Computed values

crystal & symmetry & method & volume per atom [A^3/atom] \\
\hline
LaMnSi & P4/nmm & revTPSS & 20.2 \\
HfVO₄ & C2/m & r2SCAN meta-GGA & 13.0 \\